Simulation summary

a Σ13(510) grain boundary in Mo with C in hole 1 and S for its tight atom by PET-MAD (a learned potential) -> segregation energy per defect -1.75 eV, boundary energy -0.528 J/m², excess volume 0.790 Å
N diffusion hop along (CH2)_O–Si⁴⁺–(CH2)_O in Si(110)/SiO2 interface model A at a strain of -1.2% (around site 42, ∠Si–O–Si = 164° and 121°) by r²SCAN (VASP, on a learned potential's structure) -> energy change in the hop 1.61 eV, migration barrier 3.88 eV
oxygen-decorated Σ5(210) grain boundary of copper (solute in interstice 1, 2-fold supercell) by PET-MAD (a learned potential) -> segregation energy per defect -1.09 eV, boundary energy 0.361 J/m², excess volume 0.512 Å
a Σ17(410) grain boundary in Ir with Cl in hole 1 and Cl for its tight atom by PET-MAD (a learned potential) -> segregation energy per defect -1.25 eV, excess volume 1.50 Å
Si diffusion step along Si(0)-Si(II)-O at the Si(001)-SiO2 boundary strained by +0.6% (structure A, entry 4, 2.37 Å Si-Si bond, 126° Si-O-Si angle) by PET-MAD (a learned potential) -> formation energy relative to the atom in crystalline Si 4.25 eV, migration barrier 0.0759 eV
N migration along the Si¹⁺–Si¹⁺–O path at the Si(110)/SiO2 interface under -1.2% strain (model A, entry 29, Si–Si bond length 2.38 Å, Si–O–Si bond angle 143°) by PET-MAD (a learned potential) -> formation energy relative to the atom in crystalline Si -1.28 eV, energy change in the hop 4.02 eV
silicon contacted by amorphous Ti0.50Si0.50 (sample 14) with Sb in place of Si at site 1 of plane 4 (4 neighboring Si atoms) by HSE06 + spin-orbit coupling -> segregation energy from the bulk -0.422 eV, shift of the electron barrier -0.512 eV
Σ13(510) GB in W containing interstitial S (site 1, 2× supercell) by r²SCAN (our DFT code, relaxing) -> segregation energy per defect -3.85 eV, excess volume 0.419 Å, specific resistance 1.095 fΩ m²
Ir Σ19(331) grain boundary by r2SCAN -> boundary energy 1.42 J/m², excess volume 0.322 Å, specific resistance 0.6436 fΩ m²
B migration along O-Si⁴⁺-O at the Si(001)/SiO2 interface (model B, around site 2, Si-O-Si angles 123° and 135°) by PET-MAD (a learned potential) -> formation energy relative to the atom in crystalline Si 1.92 eV, energy change in the hop -0.0619 eV
(10-11) ruthenium grain boundary with the atom at its small-volume site removed by PET-MAD (a learned potential) -> segregation energy per defect -1.06 eV, excess volume 0.396 Å
Na hopping along O-Si⁴⁺-O at a Si(001)/SiO2 interface, model B (around 15: Si-O-Si 143° and 135°) at -1.5% strain with charge +1 by r²SCAN (CP2K, on a learned potential's structure) -> energy change in the hop -1.07 eV, migration barrier 0.0384 eV
silicon contacted by amorphous Ti0.33Si0.67 (sample 1) with P in place of Si at site 2 of plane 5 (4 neighboring Si atoms) by PET-MAD (a learned potential, unrelaxed) -> segregation energy from the bulk 0.0252 eV
silicon contacted by amorphous Hf0.50Si0.50 (sample 1) with B in place of Si at site 1 of plane 2 (4 neighboring Si atoms) by a tunnelling model on r²SCAN (VASP, relaxed, spin orbit: False) -> log10 of the contact resistivity in Ω cm² -9.16
O/Pt(111) (ε = +0.6%) by PET-MAD (a learned potential) -> O adsorption energy at 1/4 ML -2.15 eV, O adsorption energy from 1/4 to 1/2 ML -1.50 eV, O adsorption energy from 1/2 to 1 ML -0.383 eV, upright O vibration at 1/4 ML 447 cm⁻¹
isolated H2FSi–OSiF3 molecule by OrbMol (a learned potential, on PBE0 structures) -> Si-O bond energy 6.224 eV, reaction energy with an F atom -0.382 eV
C hopping along B(for Si⁰)-Si³⁺-O at a Si(001)/SiO2 interface, model A (entry 25: Si-Si 2.34 Å, Si-O-Si 140°) by PET-MAD (a learned potential) -> energy change in the hop 4.68 eV, migration barrier 5.01 eV
C-decorated Σ3(111) GB in Mo (interstitial position 1) by PET-MAD (a learned potential) -> segregation energy per defect -1.60 eV, boundary energy 0.306 J/m², excess volume 0.364 Å
O2 on V(110) at an oxygen coverage of 1/4 ML by the mean of r²SCAN and BEEF-vdW -> O2 dissociation barrier 0.00 eV, O2 dissociative adsorption energy -9.79 eV, work function before O2 arrives 4.77 eV
Se hopping along Si⁰-Si²⁺-O at a Si(001)/SiO2 interface, model B (entry 21: Si-Si 2.35 Å, Si-O-Si 142°) at +1.5% strain by PET-MAD (a learned potential) -> energy change in the hop 2.52 eV, migration barrier 2.52 eV
Ru (10-13) GB co-doped with S (interstitial position 1) and C (large-volume substitutional position) by PET-MAD (a learned potential) -> segregation energy per defect -0.551 eV, boundary energy -0.169 J/m², excess volume 0.975 Å
oxygen on Pd(111), after 30 L of O2 at 400 K by the mean of r²SCAN and BEEF-vdW -> adsorption energy of the last O atoms -1.41 eV, mean O adsorption energy -1.42 eV
O2 on Ti(0001), with oxygen at 3/8 ML, away from the pair by r²SCAN (our DFT code, vacuum ang: 20) -> O2 dissociation barrier 0.00 eV, O2 dissociative adsorption energy -11.8 eV, work function before O2 arrives 4.34 eV
oxygen on Re(0001) at +6.5% strain by the mean of r²SCAN and BEEF-vdW -> O adsorption energy at 1/4 ML -3.92 eV, O adsorption energy from 1/4 to 1/2 ML -3.77 eV, O adsorption energy from 1/2 to 1 ML -3.26 eV, change in work function at 1/4 ML 0.10 eV, upright O vibration at 1/4 ML 489 cm⁻¹, energy of swapping the top two layers under oxygen 0.00 eV/atom
B for Si in plane 2 (site 1, with 1 Ti and 4 Si as neighbours) at a contact of amorphous Ti0.50Si0.50 on Si, sample 11 by r²SCAN (our DFT code, on VASP's structure) -> segregation energy from the bulk -0.424 eV, shift of the electron barrier 0.0594 eV
SiHCl + H3Si–SiH2OH insertion reaction by OrbMol (a learned potential, on PBE0 structures) -> insertion barrier 8.56 kJ/mol, reaction energy -178.94 kJ/mol, singlet-triplet gap of the attacker 157.89 kJ/mol
Sn for Si in plane 3 (site 3, with 4 Si as neighbours) at a contact of amorphous Co0.50Si0.50 on Si, sample 2 by a tunnelling model on HSE06 + spin-orbit coupling -> log10 of the contact resistivity in Ω cm² -8.51
O/Be(0001) (ε = -4.5%) by the mean of r²SCAN and BEEF-vdW (remark: the structure didn't stay intact) -> O adsorption energy at 1/4 ML -3.55 eV, O adsorption energy from 1/4 to 1/2 ML -2.80 eV, O adsorption energy from 1/2 to 1 ML 0.36 eV, change in work function at 1/4 ML 0.40 eV, upright O vibration at 1/4 ML 545 cm⁻¹, energy of swapping the top two layers under oxygen 0.00 eV/atom
selenium atom replacing silicon at film site 8, with 6 titanium and 2 silicon neighbours, in wide sample 1 of an amorphous Ti0.50Si0.50 contact to silicon by r²SCAN (VASP, relaxed) -> segregation energy from the bulk -1.76 eV, shift of the electron barrier -0.0207 eV, volume added by the dopant 1.93 Å³
silicon contacted by amorphous Pt0.50Si0.50 (sample 1) with Se in place of Si at site 1 of plane 1 (4 neighboring Si atoms) by HSE06 (VASP, unrelaxed) -> segregation energy from the bulk -1.49 eV, shift of the electron barrier -0.663 eV
Mo Σ17(334) GB + one Mo vacancy (tight site) by PET-MAD (a learned potential) -> segregation energy per defect -2.64 eV, boundary energy 1.80 J/m², excess volume 0.146 Å
Σ7 twist (0001) grain boundary in Ru with S for its roomy atom and S for its tight atom by PET-MAD (a learned potential) -> segregation energy per defect -1.10 eV, boundary energy 0.297 J/m², excess volume 0.654 Å